BeAg2GeTe3S [P1] was studied in HSE06, where its E_onset (α = 10 μm⁻¹) equals 2.115 eV, its reflectivity R(λ = 589 nm) equals 34.08 %, its refractive index at 589 nm equals 3.753, its optical extinction coefficient at a wavelength of 589 nm equals 0.427, its refractive index at 193 nm equals 2.096 and its optical extinction coefficient at a wavelength of 193 nm equals 1.931. AlKSiO₄ [No. 82] (-1.5% (001) biaxial strain) was studied in HSE06, where its E_onset (α = 10 μm⁻¹) equals 8.491 eV, its reflectivity R(λ = 589 nm) equals 3.703 %, its refractive index at 589 nm equals 1.476, its optical extinction coefficient at a wavelength of 589 nm equals 0.000, its refractive index at 193 nm equals 1.583 and its optical extinction coefficient at a wavelength of 193 nm equals 0.000. Experimentally, unstrained AlKSiO4 (kaliophilite) has a refractive index of 1.532 (at 589 nm, single tabulated index). Within r²SCAN, Ge3SeTe2 [I4/mmm] is found to have an E_onset (α = 10 μm⁻¹) of 0.598 eV, a reflectivity R(λ = 589 nm) of 74.86 %, a refractive index at 589 nm of 3.496, an optical extinction coefficient at a wavelength of 589 nm of 5.950 and a refractive index at 193 nm of 1.347. Within SCAN, lanthanum tin tantalum oxide (LaSn₂TaO₆) [No. 225] is found to have an E_onset (α = 10 μm⁻¹) of 2.798 eV, a reflectivity R(λ = 589 nm) of 25.26 %, a refractive index at 589 nm of 3.007, a refractive index at 193 nm of 1.519 and an optical extinction coefficient at a wavelength of 193 nm of 1.602.